Calculated properties

Calculations on Ba2CuZnSn2 (P-6m2) with HSE06 hybrid DFT yield a calculated Eg of 0.0 eV.
Calculations on CsNaOsO4 (#82) with HSE06 hybrid DFT yield a calculated Eg of 2.6 eV.
With DD-r2SCANH, we obtain for AgAuSnO2 (C2/c) a calculated Eg of 1.6 eV.
Calculations on CsClF6 (#148) with HSE06 hybrid DFT yield a calculated Eg of 4.6 eV.
Measurements on BiSeBr (Pnma) find an optical gap of 1.54 eV (light polarised E perpendicular to c). With DFT-LDA, we obtain for BiSeBr (#11) a calculated Eg of 0.9 eV.
With PBEsol0, we obtain for Sc2MgO4 (#160) a calculated Eg of 5.3 eV.
Calculations on Sn3Pb3S2Se4 (#5) ((010) biaxial strain, ε = +1%) with HSE06 hybrid DFT yield a calculated Eg of 0.4 eV.
Calculations on MgCoGe (#129) ((001) biaxial strain, ε = -0.75%) with r2SCAN meta-GGA yield a calculated Eg of 0.0 eV.
Calculations on TaCu (#129) with DFT-LDA yield a calculated Eg of 0.0 eV.
Calculations on Cs4Br2IClF4 (#38) with DD-PBE0 yield a calculated Eg of 5.7 eV.
Experimentally, TiHfO4 (orthorhombic, Pbcn) has an optical gap of 3.42 eV (film, annealed, indirect allowed transition, XPS Hf:Ti 0.38:0.62, optical absorption). With r2SCAN+rVV10+SOC, we obtain for TiHfO4 (#88) (in the unit cell of TiGeO4) a calculated Eg of 3.9 eV.
Calculations on In4GaAs4Sb (#119) ((001) biaxial strain, ε = -0.75%) with PBE0 yield a calculated Eg of 0.8 eV.
Calculations on Cs3BO3 (P63/m) with DD-r2SCANH yield a calculated Eg of 4.1 eV.
With HSE06 hybrid DFT, we obtain for Sn2GeSi (#115) ((001) biaxial strain, ε = -1%) a calculated Eg of 0.6 eV.
With HSE06 hybrid DFT, we obtain for ZnRh2Ga (Fm-3m) a calculated Eg of 0.0 eV.
Calculations on TiAu4 (#87) (-0.75% [100] uniaxial strain) with DFT-LDA yield a calculated Eg of 0.0 eV.